First-principles data

We ran HSE06 on a Fe substitutional on Cr (FeCr) (site 2 of 2) in orthorhombic Cr<sub>3</sub>C<sub>2</sub> (space group Cmcm) (1 in 18) and found that its energy of substitution is 1.16 eV.
We ran BLYP on a Ga substitutional on Co (GaCo) (next to 1 Cu, 1 In and 6 Sb) in trigonal In<sub>3</sub>Cu<sub>2</sub>Co<sub>2</sub>Sb<sub>3</sub> (space group P3m1) (1 in 6) (remark: doubtful: it includes the strain energy of another functional's geometry) and found that its energy of substitution is -0.27 eV.
When a C substitutional on O (CO) in γ-Mg<sub>2</sub>GeO<sub>4</sub> (1 in 32) is calculated with r2SCAN+rVV10, the energy of substitution is 8.05 eV.
We ran PBEsol on a Cl substitutional on F (Cl<sub>F</sub>) (site 3 of 4) in monoclinic NaVF<sub>4</sub> (space group P2<sub>1</sub>/c) (1 in 32) and found that its energy of substitution is 2.54 eV.